When AgIn (P-6m2) is calculated with PET-MAD-S 1.6 (machine-learned potential), the lowest optical phonon frequency at Γ (imaginary shown as negative) is 70.62 1/cm.

We ran PET-MAD-S 1.6 (machine-learned potential) on NbWAl6 (P4/mmm) and found that its lowest optical phonon frequency at Γ (imaginary shown as negative) is 113.5 1/cm.

When Li2ZnOSe (P4/mmm) (-1.2% uniaxial strain along [100]) is calculated with PBE, the lowest optical phonon frequency at Γ (imaginary shown as negative) is -30.36 1/cm.

When In2AlGaO6 (Cm) is calculated with PBEsol, the lowest optical phonon frequency at Γ (imaginary shown as negative) is 71.15 1/cm.

When NbHfSi2 (Pmmn) is calculated with PET-OMAD-S (machine-learned potential), the lowest optical phonon frequency at Γ (imaginary shown as negative) is -26.07 1/cm.

When AlB2-type titanium diboride (+1.12% shear strain between [0001] and [1-100]) is calculated with PBEsol, the lowest optical phonon frequency at Γ (imaginary shown as negative) is 515.1 1/cm.

We ran CHGNet 0.3.0 (machine-learned potential) on molybdenum phosphide (P-6m2) and found that its lowest optical phonon frequency at Γ (imaginary shown as negative) is 255.9 1/cm.

We ran r²SCAN on Sn3Ge (P-4m2) (-2.4% biaxial strain in the (001) plane) and found that its lowest optical phonon frequency at Γ (imaginary shown as negative) is 44.61 1/cm.

We ran rev-vdW-DF2 on YCd3 (Fm-3m) and found that its lowest optical phonon frequency at Γ (imaginary shown as negative) is 89.71 1/cm.

We ran LDA on beta-cobalt aluminide (-0.5% biaxial strain in the (001) plane) and found that its lowest optical phonon frequency at Γ (imaginary shown as negative) is 350.1 1/cm.

We ran PBE on InBNP (P3m1) and found that its lowest optical phonon frequency at Γ (imaginary shown as negative) is 129.5 1/cm.

We ran SevenNet-l3i5 (machine-learned potential) on Y4O3S3 (P2/m) and found that its lowest optical phonon frequency at Γ (imaginary shown as negative) is -144.2 1/cm.